Calculated properties

DFT-r2SCAN gives LiAl2PN4 [I-42m] a ρ of 3.13 g cm⁻³ and an atomisation energy per atom of 5.21 eV atom⁻¹.
DFT-r2SCAN predicts that PtIn [P6/mmm] has a ρ of 12.54 g cm⁻³, a decomposition energy (negative if stable) of 20 meV per atom, an atomisation energy per atom of 4.65 eV atom⁻¹ and a density of states at the Fermi level of 0.24 per eV per atom.
DFT-r2SCAN gives rocksalt thallium iodide a ρ of 6.28 g cm⁻³, a decomposition energy (negative if stable) of -161 meV per atom and an atomisation energy per atom of 2.43 eV atom⁻¹. Measurements on TlI (Cmcm) find a cohesive energy of 425 kJ/mol, or 2.2 eV per atom (heats of formation). Measurements on TlI (phase not stated) find a density of 7.1 g/cm³ (one of two forms listed, form not named).
DFT-PBE gives La3Ni4 [R-3m] a ρ of 6.57 g cm⁻³, a decomposition energy (negative if stable) of 22 meV per atom, an atomisation energy per atom of 4.84 eV atom⁻¹ and a density of states at the Fermi level of 1.06 per eV per atom.
r2SCAN+rVV10 predicts that Tl2OBr2Cl2 [I4/mmm] has a ρ of 5.65 g cm⁻³ and an atomisation energy per atom of 2.44 eV atom⁻¹.
DFT-r2SCAN predicts that ScIrB4 [Immm] has a ρ of 8.38 g cm⁻³, a decomposition energy (negative if stable) of 295 meV per atom, an atomisation energy per atom of 6.33 eV atom⁻¹ and a density of states at the Fermi level of 0.21 per eV per atom.
r2SCAN+rVV10 predicts that layered LiRhO2 has a ρ of 6.35 g cm⁻³, a decomposition energy (negative if stable) of -15 meV per atom and an atomisation energy per atom of 4.74 eV atom⁻¹.
DFT-r2SCAN gives YNi4Sn2 [P42/mnm] a ρ of 8.24 g cm⁻³, a decomposition energy (negative if stable) of 122 meV per atom, an atomisation energy per atom of 4.44 eV atom⁻¹ and a density of states at the Fermi level of 0.89 per eV per atom.
DFT-PBE predicts that MgRh6As4 [P-6m2] has a ρ of 9.17 g cm⁻³, a decomposition energy (negative if stable) of 9 meV per atom, an atomisation energy per atom of 4.86 eV atom⁻¹ and a density of states at the Fermi level of 0.53 per eV per atom.
r2SCAN+rVV10 gives Rb2PdTe2 [Immm] a ρ of 5.12 g cm⁻³, a decomposition energy (negative if stable) of -31 meV per atom and an atomisation energy per atom of 3.16 eV atom⁻¹.
r2SCAN+rVV10 gives Th4B [Pm-3m] a ρ of 10.81 g cm⁻³, a decomposition energy (negative if stable) of 262 meV per atom, an atomisation energy per atom of 6.25 eV atom⁻¹ and a density of states at the Fermi level of 1.12 per eV per atom.
r2SCAN+U gives sodium bismuthate (NaBiO3) [R3c] a ρ of 7.06 g cm⁻³. Experiment gives NaBiO3 (R-3) a density of 6.5 g/cm³ (given as relative density).